Task: estimate the PET-OMat-S (machine-learned potential) result for Al5Ni3Co2 [Cmmm].
Answer: volume per atom 11.9 Å³ per atom